According to r2SCAN meta-GGA, La on the Yb site (La_Yb) (site 1 of 3) in intermetallic Yb₇Au₃ in P6₃mc (1 out of 28) (remark: doubtful: two programs disagree under PBEsol) has a near-Fermi-level density of states (DOS, window half-width ≈ 0.4 eV) of 6.271 states/eV per atom. According to DFT (PBEsol), a neutral Au antisite on the Ag site (Au_Ag) in Au₆Ag₂Ge (gold silver germanide) in Cmmm (periodic cell with 27 atoms) (remark: doubtful: the cells may differ in a second way, such as a distortion that only some of them made, so their differences needn't come from the stated change) has a near-Fermi-level density of states (DOS, window half-width ≈ 0.4 eV) of 0.308 states/eV per atom. At the HSE06 hybrid DFT level, Cd on the Sn site (Cd_Sn) in intermetallic La₂Ga₂Sn in P4/mbm (1 out of 6) shows a near-Fermi-level density of states (DOS, window half-width ≈ 0.4 eV) of 0.455 states/eV per atom. At the r2SCAN meta-GGA level, Ba₂AgCu₃As₄ (barium silver copper arsenide) in P4̄m2 shows a near-Fermi-level density of states (DOS, window half-width ≈ 0.4 eV) of 0.367 states/eV per atom. At the DFT (PBEsol) level, Sr₂CaTcO₆ (strontium calcium technetium oxide) in I4/m shows a near-Fermi-level density of states (DOS, window half-width ≈ 0.4 eV) of 0.514 states/eV per atom. According to r²SCAN-L, Au substituting for Ru in SrRuIr2Ga4 in R-3m (1 in 4) has a near-Fermi-level density of states (DOS, window half-width ≈ 0.4 eV) of 0.378 states/eV per atom. At the MS-B86bl level, Hf on the Nb site (Hf_Nb) in Nb₂Mo₂C₃ (niobium molybdenum carbide) in C2/m (1 out of 8) shows a near-Fermi-level density of states (DOS, window half-width ≈ 0.4 eV) of 0.389 states/eV per atom. At the DFT-LDA level, Zn on the Cu site (Zn_Cu) (site 3 of 6) in intermetallic AgCu₂ in Cm (1 out of 24) shows a near-Fermi-level density of states (DOS, window half-width ≈ 0.4 eV) of 0.290 states/eV per atom. At the r²SCAN+SOC level, Bi on the Mo site (Bi_Mo) in Cr3Si-type Mo₃Al (1 out of 24) shows a near-Fermi-level density of states (DOS, window half-width ≈ 0.4 eV) of 0.517 states/eV per atom. According to DFT (PBEsol), HfCoGe2 in P4/nmm has a near-Fermi-level density of states (DOS, window half-width ≈ 0.4 eV) of 0.541 states/eV per atom. At the DFT-LDA level, Sb on the Mo site (Sb_Mo) in alpha-MoB₂ in P6/mmm (1 out of 18) shows a near-Fermi-level density of states (DOS, window half-width ≈ 0.4 eV) of 0.472 states/eV per atom. At the vdW-DF-cx level, W2Al5 in P4/mbm shows a near-Fermi-level density of states (DOS, window half-width ≈ 0.4 eV) of 0.438 states/eV per atom. According to AM05, Pb substituting for Sn (site 6 of 7) in Sn7GeSi6 in R3m (1 in 21) has a near-Fermi-level density of states (DOS, window half-width ≈ 0.4 eV) of 0.176 states/eV per atom. At the r²SCAN+SOC level, a neutral Au vacancy defect (v_Au) in intermetallic BaAu₂AgGa in I4̄m2 (periodic cell with 25 atoms) shows a near-Fermi-level density of states (DOS, window half-width ≈ 0.4 eV) of 0.442 states/eV per atom. At the r²SCAN+rVV10+SOC level, a neutral Y vacancy (next to 12 Pt and 4 Y) in CaY3Pt8 in P3m1 (36-atom cell) shows a near-Fermi-level density of states (DOS, window half-width ≈ 0.4 eV) of 0.592 states/eV per atom. At the DFT (PBEsol) level, a neutral In vacancy (site 2 of 2) in Pd12In3Sb in P4/mmm (32-atom cell) shows a near-Fermi-level density of states (DOS, window half-width ≈ 0.4 eV) of 0.748 states/eV per atom. At the AM05 level, intermetallic Ba₈Cu₃Au₃Zn₂ in Fmm2 shows a near-Fermi-level density of states (DOS, window half-width ≈ 0.4 eV) of 0.681 states/eV per atom. At the mBEEF level, BaLaCuO₄ (barium lanthanum copper oxide) in Fmm2 shows a near-Fermi-level density of states (DOS, window half-width ≈ 0.4 eV) of 0.264 states/eV per atom. At the r²SCAN+rVV10 level, Mo₂GaC MAX phase shows a near-Fermi-level density of states (DOS, window half-width ≈ 0.4 eV) of 0.549 states/eV per atom. At the optPBE-vdW level, Ni substituting for Cu in Y2Rh3Cu in R-3m (1 in 4) shows a near-Fermi-level density of states (DOS, window half-width ≈ 0.4 eV) of 0.751 states/eV per atom. At the DFT (PBEsol) level, Nb on the Cu site (Nb_Cu) in intermetallic Cu₂Al₃ in P3̄m1 (1 out of 18) shows a near-Fermi-level density of states (DOS, window half-width ≈ 0.4 eV) of 0.281 states/eV per atom. According to r²SCAN-L, W₂TiMoTe₈ (tungsten titanium molybdenum telluride) in Pmm2 has a near-Fermi-level density of states (DOS, window half-width ≈ 0.4 eV) of 0.448 states/eV per atom. At the SG4 level, a neutral Ti vacancy defect (v_Ti) in Ti₂Nb₃CN₄ in P6̄m2 (periodic cell with 40 atoms) shows a near-Fermi-level density of states (DOS, window half-width ≈ 0.4 eV) of 0.363 states/eV per atom. At the HSE12s level, Ta4AuC3 in P63/mmc shows a near-Fermi-level density of states (DOS, window half-width ≈ 0.4 eV) of 0.330 states/eV per atom. According to HSE06 hybrid DFT, a neutral Te vacancy defect (v_Te) (5-fold site) in La₄Te₇ (lanthanum telluride) in Cmm2 (periodic cell with 33 atoms) has a near-Fermi-level density of states (DOS, window half-width ≈ 0.4 eV) of 0.230 states/eV per atom. According to DFT (PBEsol), a neutral Pd antisite on the Hf site (Pd_Hf) (20-fold site) in intermetallic Hf₃Pd₂Al₇ in C2/m (periodic cell with 36 atoms) (remark: doubtful: it relaxed to a cell whose proportions differ from the given one's by over 8%) has a near-Fermi-level density of states (DOS, window half-width ≈ 0.4 eV) of 0.392 states/eV per atom. At the r²SCAN+SOC level, Cu on the Ru site (Cu_Ru) in intermetallic Nb₄VRu in P4/mmm (1 out of 4) shows a near-Fermi-level density of states (DOS, window half-width ≈ 0.4 eV) of 0.992 states/eV per atom. According to DFT (PBEsol), Zr₂TiRuN₄ (zirconium titanium ruthenium nitride) in P2₁/m has a near-Fermi-level density of states (DOS, window half-width ≈ 0.4 eV) of 0.266 states/eV per atom. At the r2SCAN meta-GGA level, Cr₂Ir₂C (chromium iridium carbide) in C2/m shows a near-Fermi-level density of states (DOS, window half-width ≈ 0.4 eV) of 0.754 states/eV per atom. At the HSE12s level, Tl on the In site (Tl_In) (site 2 of 2) in intermetallic PdIn in P6/mmm (1 out of 18) shows a near-Fermi-level density of states (DOS, window half-width ≈ 0.4 eV) of 0.360 states/eV per atom. According to r2SCAN meta-GGA, CsCl-type MnPd has a near-Fermi-level density of states (DOS, window half-width ≈ 0.4 eV) of 0.477 states/eV per atom and a largest on-site spin moment of 4.177 Bohr magnetons. In the lab, MnPd (P4/mmm) shows an ordered moment of 4.4 μB (for Mn, neutron diffraction). At the N12 level, a neutral Ni vacancy defect (v_Ni) (next to 4 Ga and 8 Ni) in intermetallic Ni₅Cu₂Ga in I4/mmm (periodic cell with 32 atoms) shows a near-Fermi-level density of states (DOS, window half-width ≈ 0.4 eV) of 1.114 states/eV per atom, a spin polarisation of the electronic states near the Fermi level of -7.52 %, a M_tot per cell of 1.437 Bohr magnetons and a largest on-site spin moment of 0.139 Bohr magnetons.